## monoclinic ordered Ga0.25Al0.75As0.75Sb0.25 (space group Cm), -0.5% biaxial strain parallel to (100)
SevenNet-l3i5 (machine-learned potential) results
energy relative to the unstrained cell: 0.463 meV/atom
mean in-plane stress, positive in tension: -0.597 GPa

## AlB2P2As (space group I-4m2), -1% biaxial strain in the (001) plane
AM05 results
energy relative to the unstrained cell: 2.287 meV/atom
mean in-plane stress, positive in tension: -2.485 GPa

## orthorhombic GeS (space group Pnma), +1.6% uniaxial strain along [001]
rVV10 results
energy relative to the unstrained cell: 0.379 meV/atom
uniaxial stress, positive in tension: 0.337 GPa

## Pb2CdSnTe4 (space group R3m), +2% uniaxial strain along [0001]
r²SCAN results
energy relative to the unstrained cell: 1.367 meV/atom
uniaxial stress, positive in tension: 0.619 GPa